First-principles data

The reaction Si-C + HCl → Si-Cl + H-C of one molecule with one Si-C bond in hydrogenated amorphous silicon-carbon alloy (a-SiC:H) with 42 at.% H (model composition Si₄₀C₄₄H₆₀) (at one 1.9 Å bond picked for a low transition state, with the attacked Si bonded to 4 C, and the leaving C to 4 Si at angles of 84°, 104° and 136° to the bond, in the product) was studied in r2SCAN+rVV10 (remark: the glass is a bond-switching model), where its r(Si_attacked–C_leaving) equals 3.07 angstrom, its separation between the Si under attack and the incoming molecule's Cl equals 2.18 angstrom, its Cl(molecule)–H(transferred) distance equals 2.23 angstrom and its leaving C–transferred H separation equals 1.09 angstrom.